First-principles data

DFT-PBEsol gives Ag randomly substituted for Ru in ruthenium (Ru) in P63/mmc (12.0 defects per 100 lattice sites) an RMS atomic displacement from lattice sites of 0.06 Å and a largest principal strain against the perfect crystal at equal volume, in any cell, uncertain by up to 2 points of 0.6 %.
DFT-PBEsol predicts that Cr randomly substituted for Ti in titanium disilicide (TiSi2) in Fddd (Ti-site fraction 9%, overall site fraction 2.9/100) has an RMS atomic displacement from lattice sites of 0.03 Å and a largest principal strain against the perfect crystal at equal volume, in any cell, uncertain by up to 2 points of 0.2 %.
DFT-PBEsol predicts that atomic site-swapping disorder in dicobalt silicide (Co2Si) in Pnma (LRO parameter η = 0.74 (η = 1 perfectly ordered, η = 0 random), spins initialized parallel) has an RMS atomic displacement from lattice sites of 0.19 Å and a largest principal strain against the perfect crystal at equal volume, in any cell, uncertain by up to 2 points of 2.1 %.
DFT-PBEsol predicts that randomly placed interstitial O atoms in RhSi in Pnma (12.0 per 100 lattice sites) (remark: a cell changed shape, which a film might not allow) has an RMS atomic displacement from lattice sites of 0.36 Å, a largest principal strain against the perfect crystal at equal volume, in any cell, uncertain by up to 2 points of 4.0 %, an average CN (interstitial–Si) of 2.7 and an average CN (interstitial–Rh) of 0.9.
DFT-PBEsol gives randomly located aluminum vacancy defects (V_Al) in platinum dialuminide (PtAl2) in Fm-3m (Al-site fraction 9%, overall site fraction 5.8/100) (remark: the lattice partly rebuilt itself on relaxing; a cell changed shape, which a film might not allow) an RMS atomic displacement from lattice sites of 0.40 Å and a largest principal strain against the perfect crystal at equal volume, in any cell, uncertain by up to 2 points of 7.0 %.
DFT-PBEsol predicts that randomly located aluminum vacancy defects (V_Al) in trinickel aluminide (Ni3Al) in Pm-3m (starting from ferromagnetic order, with defects on 12% of aluminum positions, or 2.9 out of 100 sites in the crystal) has an RMS atomic displacement from lattice sites of 0.04 Å and a largest principal strain against the perfect crystal at equal volume, in any cell, uncertain by up to 2 points of 0.2 %.
DFT-PBEsol gives randomly placed Ag atoms on Ir sites in Ir in Fm-3m (2.9 per 100 lattice sites) an RMS atomic displacement from lattice sites of 0.02 Å and a largest principal strain against the perfect crystal at equal volume, in any cell, uncertain by up to 2 points of 0.1 %.
DFT-PBEsol gives randomly placed Cr atoms on Mo sites in Mo in Im-3m (6.0 per 100 lattice sites, begun with parallel moments) an RMS atomic displacement from lattice sites of 0.03 Å and a largest principal strain against the perfect crystal at equal volume, in any cell, uncertain by up to 2 points of 0.1 %.